DFT results

With harmonic transition-state theory on rev-vdW-DF2, we obtain for the elementary step Rh(CH2CHCH2)3* + O* → Rh(CH2CHCH2)2(CH2CHCH)* + OH* on Rh(111) (remark: this method missed its lab check on barriers; a lower path, on which other bonds change too, may exist; the barrier may be far too high, as the path may not begin at the reactant's lowest pose) a log10 of the forward rate constant in s⁻¹ at 200 °C, per site at unit coverages of 0.0, a log10 of the forward rate constant in s⁻¹ at 300 °C, per site at unit coverages of 2.3 and a log10 of the forward rate constant in s⁻¹ at 400 °C, per site at unit coverages of 4.0. With r²SCAN+rVV10//rev-vdW-DF2, we obtain for SiCl4 adsorbed on the Cp-precovered, Co/Si-terminated CoSi(100) surface (1.9 Cp/nm²) (lateral cell area: 1.56 nm²) (remark: the same calculation in rev-vdW-DF2 missed its lab check on clean surfaces; the slab's lower magnetic state isn't used) an E_ads (negative if bound) of -0.78 eV.